First-principles data

According to HSE06 hybrid DFT, Bi substituting for Se (site 3 of 3) in Cd5ZnS3Se3 (R3) (1 in 12) has a net spin magnetisation per cell of 1 μ_B and a largest local spin magnetic moment μ_spin of 0.299 μ_B.

At the GGA-PBEsol level, zinc incorporated on the indium sublattice (Zn_{In}) in BIn2P3 (I-4m2, No. 119) (1 out of 10) (remark: doubtful: the moment doesn't fit the electron count, so bands are partly filled on this k-mesh) shows a net spin magnetisation per cell of 0.594 μ_B and a largest local spin magnetic moment μ_spin of 0.023 μ_B.

At the EV93 level, chromium incorporated on the aluminum sublattice (Cr_{Al}) in delafossite AgAlO2 (R-3m, No. 166) (1 out of 16) shows a net spin magnetisation per cell of 3.002 μ_B and a largest local spin magnetic moment μ_spin of 2.817 μ_B.

According to GGA-PBEsol, a neutral Al vacancy (site 1 of 2) in Ga3Al2As4Sb (Cm) (30-atom cell) (remark: doubtful) has a net spin magnetisation per cell of 0.184 μ_B and a largest local spin magnetic moment μ_spin of 0.030 μ_B.

According to r²SCAN+D3(BJ), phosphorus incorporated on the sulfur sublattice (P_{S}) (site 2 of 3) in AgLa3S7Sn (P63, No. 173) (1 out of 14) has a net spin magnetisation per cell of 1 μ_B and a largest local spin magnetic moment μ_spin of 0.440 μ_B.

At the SOGGA level, Zn substituting for B in Mg3BN3 (P4/mmm) (1 in 8) (remark: doubtful: a missing or small moment may come from starting with too little spin, or none) shows a net spin magnetisation per cell of 0.004 μ_B and a largest local spin magnetic moment μ_spin of 0.001 μ_B.

According to HSE06 hybrid DFT, fluorine incorporated on the nitrogen sublattice (F_{N}) in Mn3N2 (I4/mmm, No. 139) (1 out of 16) has a net spin magnetisation per cell of 0.790 μ_B and a largest local spin magnetic moment μ_spin of 3.698 μ_B.

According to optB86b-vdW, palladium incorporated on the aluminum sublattice (Pd_{Al}) in beta-Al2O5Ti (Cmcm, No. 63) (25% Pd-doped) has a net spin magnetisation per cell of 1 μ_B and a largest local spin magnetic moment μ_spin of 0.561 μ_B.